crystal; symmetry; theory; result
Ti3Fe2Pt; P4/mmm; r2SCAN; "crystal density 9.133 g/cm³; mean distance to the closest neighbouring atom 2.578 angstrom; lattice parameter a 2.888 angstrom; c 9.816 angstrom; mean Pt-site bond distance (CN = 12) 2.824 angstrom"
Sc2NiGaO6; R3; r2SCAN; "crystal density 4.983 g/cm³; mean distance to the closest neighbouring atom 1.972 angstrom; lattice parameter a 5.158 angstrom; c 13.64 angstrom; mean Ga-site bond distance (CN = 6) 2.004 angstrom"
ordered Sn0.5Ge0.5S; P4/mmm; r2SCAN; "crystal density 4.790 g/cm³; mean distance to the closest neighbouring atom 2.807 angstrom; lattice parameter a 3.972 angstrom; c 5.614 angstrom; mean S-site bond distance (CN = 6) 2.808 angstrom"
Hf2VSe3Te3; P3m1; r2SCAN+rVV10; "crystal density 7.154 g/cm³; mean distance to the closest neighbouring atom 2.710 angstrom; lattice parameter a 3.768 angstrom; c 19.40 angstrom; mean V-site bond distance (CN = 6) 2.658 angstrom"